Task: estimate the PET-OMat-S (machine-learned potential) result for rhombohedral NaLiHfWO<sub>6</sub> (space group R3).
Answer: Voigt–Reuss–Hill shear modulus 78.03 GPa, Hill Young's modulus E<sub>H</sub> 189.2 GPa, elastic tensor component C<sub>11</sub> 210.9 GPa, elastic tensor component C<sub>12</sub> 38.86 GPa, elastic tensor component C<sub>13</sub> 69.19 GPa and elastic tensor component C<sub>33</sub> 214.1 GPa

Task: estimate the GGA-PBE result for a (110)-oriented zinc-blende indium antimonide surface (slab thickness = 4.7 Å).
Answer: computed band gap 1.03 eV
Experimentally, bulk InSb (zincblende, F-43m) has a band gap of 0.17 eV (300 K).

Q: What does TPSS give for the (010) surface of In2Ga2AlP5 (space group Imm2) (4.0 Å film)?
A: The computed band gap is 1.77 eV.

Task: estimate the GGA-PBEsol result for orthorhombic CaMg<sub>3</sub>H<sub>8</sub> (space group Immm).
Answer: Debye temperature from elastic wave velocities 555.3 K